Computed values

| Compound | Symmetry | Case | Method | Remark | Result |
|---|---|---|---|---|---|
| Ba2OsCoO6 | Fm-3m | - | WC | not the ground state | density of states within about 0.2 eV of the Fermi level 0.835 states/eV per atom; spin polarisation near the Fermi level 21.04 %; largest spin moment on one atom 2.555 μB |
| Cd-Lu-Pt compound Cd2LuPt | Cmcm, No. 63 | on the lattice of Cd2LaPt | r2SCAN+SOC | - | density of states within about 0.2 eV of the Fermi level 0.452 states/eV per atom |